Calculated properties

Formula; Space group; System; Functional; Remark; Result
Ga8NP7; R3; neutral Ga vacancy defect (Vac_Ga) (site 4 of 4), 32-site supercell; r2SCAN; -; maximum host-atom displacement 0.358 Å
hafnium zirconium aluminum arsenide (Hf4Zr2AlAs2); Amm2; -; LDA; -; density of states within about 0.4 eV of the Fermi energy 0.457 states/eV per atom
La2Pt2In; P4/mbm; -; PBEsol; -; density of states within about 0.4 eV of the Fermi energy 0.623 states/eV per atom
intermetallic Y2Zn2Al (1 0 0); P4/mbm; slab thickness = 6.9 Å; WC; -; density of states within about 0.2 eV of the Fermi energy 0.948 states/eV per atom
intermetallic Ta2WMn (1 1 0); P4/mmm; slab thickness = 4.4 Å; PBEsol+SOC; -; "density of states within about 0.2 eV of the Fermi energy 1.320 states/eV per atom; largest local magnetic moment (spin contribution) 1.440 μ_B; largest single-atom μ_orb (magnitude) 0.028 μ_B"
intermetallic Au2Ag3 (1 0 0); Fdd2; slab thickness = 9.7 Å; PBEsol; doubtful: the cells may differ in a second way, such as a distortion that only some of them made, so their differences needn't come from the stated change; surface energy per unit area 0.84 J/m²
Sr2GeAs2; P2_1/c; -; PBEsol; -; V/N 27.0 A^3/atom
intermetallic Nb2W3Mo4; P-3m1; -; PBEsol; -; frequency of the lowest Γ-point optical mode (negative values denote imaginary frequencies) 117.9 cm⁻¹
intermetallic Rh2Ir3Pt3; C222; -; MACE-MPA-0 (machine-learned potential); -; "polycrystalline shear wave velocity 2.693 km s⁻¹; elastic Debye temperature θD 366.1 K"
In4NP2As; Pmm2; S substituting for P, 1 in 8; r²SCAN+SOC; -; density of states within about 0.4 eV of the Fermi energy 0.102 states/eV per atom
Li2BrI; I-42d; -; SevenNet-l3i5 (machine-learned potential); -; V/N 29.7 A^3/atom
intermetallic NiCu2Sn4; R-3m; Co replacing Cu (Co_Cu), on 1 of 8 sublattice sites; r²SCAN+rVV10; -; density of states within about 0.4 eV of the Fermi energy 0.400 states/eV per atom
manganese gallium oxide (MnGa2O4); I-4; neutral O vacancy defect (Vac_O), 35-site supercell; r2SCAN; -; "total magnetization of the cell 25 μ_B; largest local magnetic moment (spin contribution) 4.272 μ_B"
LiCu2AgCl4; I-4; -; PBEsol; -; conduction-band effective mass 0.31 mₑ
iron iridium oxide (FeIrO4); I4_1md; neutral Ir vacancy defect (Vac_Ir), 24-site supercell; LDA; -; "density of states within about 0.4 eV of the Fermi energy 0.603 states/eV per atom; spin polarization near the Fermi level 7.34 %; total magnetization of the cell 0.841 μ_B; largest local magnetic moment (spin contribution) 1.480 μ_B"
HfSnPtSe6; -; neutral Hf-on-Sn antisite in a sheet, 36-atom cell, from the pure elements; rev-vdW-DF2; doubtful: it includes the strain energy of another functional's geometry; defect formation enthalpy ΔHf -3.06 eV
intermetallic Co5Cu (11-20); P-6m2; slab thickness = 6.2 Å; HSE06; -; calculated bandgap energy 0.00 eV
IrRhPt4Al8; P2/m; -; SG4; -; V/N 15.0 A^3/atom
SrCuIn3; I4mm; (100) surface, 4.5 Å film; PBEsol; -; calculated bandgap energy 0.00 eV
H4CuBO4Cl; P4/n; neutral Cl-on-Cu antisite, 44-atom cell, from the pure elements; PBEsol; -; defect formation enthalpy ΔHf 4.36 eV
Na5H4F; C2/m; -; HSE06; -; shortest interatomic contact 2.352 Å
intermetallic Y2PdGa; Fm-3m; Hf replacing Y (Hf_Y), on 1 of 16 sublattice sites; HISS; -; density of states within about 0.4 eV of the Fermi energy 0.406 states/eV per atom
intermetallic Nb2FePd (1 1 0); P4/mmm; slab thickness = 7.9 Å; TM; -; density of states within about 0.2 eV of the Fermi energy 0.877 states/eV per atom
intermetallic MgPdGa; P-62m; -; WC; -; density of states within about 0.4 eV of the Fermi energy 0.369 states/eV per atom